DFT results

Compound & Symmetry & Case & Theory & Remark & Directional harmonic mean hole mass ⟨1/m$_h$*⟩⁻¹ [m_0] \\
\hline
Cs$_2$LiIrBr$_6$ & P-3m1 & - & PBEsol & doubtful & 2.103 \\
CaYCuTe$_3$ & P2$_1$/m & - & PBEsol & doubtful: the gap is so narrow that the bands may be inverted & 0.422 \\
Ba$_2$LaAcO$_4$I$_2$ & Amm2 & - & r²SCAN & doubtful & 2.073 \\
CrPS3Te & C2/m & sheet, 2 layers & rVV10 & doubtful & 2.440 \\
In2HfSiO7 & Cm & - & rSCAN & doubtful & 2.589 \\
SrLaAgSTe$_2$ & Cmcm & - & BEEF-vdW & - & 0.595 \\
PbZnTe$_2$ & P3m1 & - & TASK & - & 0.380 \\
MgTl$_2$SiTe$_2$Se$_2$ & C2 & - & HSEsol & - & 0.464 \\